## MgGaAs [C2], (100) surface, 14.8 Å film
DFT-PBEsol results
E_vac − E_VBM: 4.52 eV

## LaAgOSe [P4/nmm]
DFT-HSE06 results
calculated smallest valence-to-conduction band gap at the same k-point: 2.156 eV

## CoPtCuAl₅, (110) slab, around 8 angstroms thick, outermost aluminum swapped out for titanium
DFT-HSE06 results
calculated bandgap: 0.00 eV

## Mg₂Fe₃P [#166], substitutional zinc impurity at the iron site, 1 in every 12 substituted
HISS results
remark: not the ground state
density of states N(E) averaged over approximately E_F ± 0.4 eV: 0.218 states/eV per atom
spin polarization near the Fermi level: 4.63 %
total spin moment m_s of the cell: 31.05 μ_B
largest on-site spin moment: 3.033 μ_B